Calculated properties

Within r²SCAN molecular dynamics, a recoiling Mg atom in MgO [Fm-3m] (bonded to 6 O, 184-atom cell at 0 K, kicked about 3° off [111], 52° from pointing at a bonded neighbour, on a line that passes 0.2 Å from the O atom 3.6 Å ahead) (remark: this method missed its lab check in oxides) is found to have a threshold displacement energy (for any lasting damage) of 64.5 eV and a threshold displacement energy (for a Frenkel pair, not necessarily of the struck atom) of 64.5 eV.
Within r²SCAN molecular dynamics, a struck Si lattice atom in Si [Fd-3m, cubic] (bonded to 4 Si, 144-atom cell at 0 K, kicked about 3° off [-2-1-1], 59° from pointing at a bonded neighbour, on a line that passes 0.8 Å from the Si atom 4.4 Å ahead) (remark: not checked against measurements; may be too low, as the damage wasn't relaxed) is found to have a threshold displacement energy (for any lasting damage) of 11.4 eV and a threshold displacement energy (for a Frenkel pair, not necessarily of the struck atom) of 11.4 eV.